DFT results

| Compound | Space group | System | Theory | Result |
|---|---|---|---|---|
| HfZr2TaSe8 | C2/m | P substituting for Se (site 4 of 4), 1 in 16 | r²SCAN+D3(BJ) | density of states within about 0.4 eV of the Fermi level 0.297 states/eV per atom |
| RuNi4 | I4/m | - | PET-OMat-S (machine-learned potential) | volume 11.3 Å³/atom |
| orthorhombic W5Mo3 | Pmm2 | neutral oxygen interstitial defect (O(i)), 32-atom supercell | r²SCAN | largest shift of a host atom 0.315 Å |
| orthorhombic SnPb2TeO4Br2 | Amm2 | - | r²SCAN | calculated band gap 1.74 eV |
| tetragonal Pd4Pt4SiGe3 | I4mm | - | MACE-MPA-0 (machine-learned potential) | highest zone-centre vibration of the computed cell 391.9 cm⁻¹; energy of mixing from PdPtGe and PdPtSi in the P4/nmm structure 0.563 meV/atom |
| monoclinic Fe2Pt2PdNi2 (0 0 1) surface | C2/m | 11.7-Å-thick slab | MACE-MPA-0 (machine-learned potential) | surface energy 2.11 J/m2 |
| Zr2FeIn | P4/mmm | (110) surface, 6.7 Å film | DFT-LDA | density of states within about 0.2 eV of the Fermi level 1.038 states/eV per atom |
| Co4CuGa5 | P4/mmm | (110) surface, 4.0 Å film | r²SCAN+rVV10 | net magnetic moment 0.64 μB/atom |